First-principles data

crystal  symmetry  case  measured  functional  remark  result
half-Heusler NiZrGe  F-43m  -  -  HSEsol+SOC  -  mean electron mass 0.50 electron masses
CoNiMg₂Sb₂  Ibam  -  -  HSE06  -  net moment 0.30 μB per atom
HCrO₂  Cc  neutral O vacancy (site 2 of 2), 32-atom cell  -  r2SCAN  -  net spin moment of the cell 0.000 μB; largest spin moment on one atom 2.822 μB
WBaO₄  C2/c  Ni-on-W substitution, 1 in 4  -  HSE06  -  lattice constant a 5.629 Å; lattice constant c 12.86 Å; mean distance from the doped site to its 4 nearest neighbours 1.722 Å; change in volume per atom 0.046 %
Mg₂Ba₃  P4/mmm  (101) slab, 16.8 Å film  -  HSE06  doubtful: it includes the strain energy of another functional's geometry  surface energy 0.46 J/m²
Sb₆S₄Te₅  Cm  two-dimensional structure, 2 layers  -  HSE06+D3(BJ)  -  mean electron mass 0.15 electron masses
TiRhCu  I4mm  (110) surface, 11.1 Å film  -  BLYP  -  work function 4.11 eV
W₂Ca₂N₅  C2/m  -  -  r2SCAN  -  lattice constant a 12.33 Å; lattice constant b 3.690 Å; lattice constant c 5.836 Å; density 6.574 g/cm³; mean distance to the nearest neighbour 1.968 Å; β of the conventional cell 99.96 °
ZrP2O6F2  P-3m1  sheet, 1 layer  -  HSE06+D3  -  ionization potential 9.23 eV
In₂O₃  C2/m  (001) slab, 13.2 Å film  In2O3 (Ia-3): electron affinity 4.5 eV  PBEsol  -  electron affinity 5.81 eV
CSi3  Cmme  -  -  PBEsol  -  volume 16.2 Å³ per atom
Li  -  (0001) film, about 15 Å thick, with Mn for the outermost Li  -  r²SCAN+SOC  -  work function 3.63 eV